Simulation summary

Tl3VO4 [Imm2] | HSE06 hybrid DFT | calculated bandgap energy 3.1 eV
Cu5Be2Si2BS10 [I-4, #82] | HSE06 hybrid DFT | calculated bandgap energy 2.9 eV
gallium selenide (GaSe) [R-3m, #166] | HSE06 hybrid DFT | calculated bandgap energy 2.6 eV; vs measured: GaSe (phase not stated): band gap 2.05 eV (298 K)
hafnium oxysulfide (HfOS) [C2/m, #12] | r²SCAN+rVV10 | calculated bandgap energy 1.3 eV